Simulation summary

MgPdAu₆ (space group I4/mmm, tetragonal), (001) in-plane biaxial strain of -2.4% / EAM (force field) / V/N 16.9 Å^3/atom
UCuP₂ (space group I4/mmm, tetragonal), (001) in-plane biaxial strain of +3% / GGA-PBEsol / V/N 16.1 Å^3/atom
Pb₄Ge₃Sn (space group Cmm2, orthorhombic), (100) in-plane biaxial strain of +2% / PET-OMat-S (machine-learned potential) (remark: doubtful: it relaxed to a cell whose proportions differ from the given one's by over 8%) / strain energy per atom 4.471 meV atom⁻¹ / mean in-plane stress σ∥ (positive = tensile) 1.003 GPa
α-yttrium disilicate (space group P-1, triclinic), [001] axis strained by +1%, remaining dimensions unchanged / GGA-PBEsol / strain energy per atom 0.713 meV atom⁻¹ / σ (uniaxial, tension positive) 1.898 GPa
Mn₂FePt₉ (space group P-3m1, trigonal) / r²SCAN / density of electronic states g(E) within roughly 0.4 eV on either side of the Fermi level 0.625 states/eV per atom / spin polarisation in the vicinity of the Fermi level 9.24 % / maximum local spin moment 4.147 Bohr magnetons
Ca₂Bi₂O₇ (space group C2/m, monoclinic) / SevenNet-0 (machine-learned potential) / bulk modulus B0 63 GPa
Hf3Zr3PtSb2 (space group P-62m) / PET-OMat-S (machine-learned potential) / polycrystalline shear modulus in the Voigt-Reuss-Hill approximation 46.04 GPa / modulus of elasticity (Hill average) 122.3 GPa / C11 185.8 GPa / C12 81.03 GPa / C13 102.6 GPa / C33 131.4 GPa
Ca₂Ir₄ZnSn₃ (space group P-4m2, tetragonal) / r²SCAN / formation energy -0.47 eV atom⁻¹
Ge2ZrF8 (space group C2/m), +1% uniaxial strain along [010] / r²SCAN+rVV10 (remark: doubtful) / hole effective mass mh* harmonically averaged over directions 1.565 m_0
sodium antimony disulfide (space group P4/mmm, tetragonal) / WC / formation energy -0.60 eV atom⁻¹
La₂Ru₂PbSi (space group P4mm, tetragonal) / PET-OMat-S (machine-learned potential) / polycrystalline shear modulus in the Voigt-Reuss-Hill approximation 24.26 GPa / modulus of elasticity (Hill average) 63.43 GPa / C11 129.9 GPa / C12 57.01 GPa / C13 25.65 GPa / C33 63.31 GPa
HfSn2S5Se (space group Cm), at 1 GPa / r²SCANh / calculated Eg (direct) 1.919 eV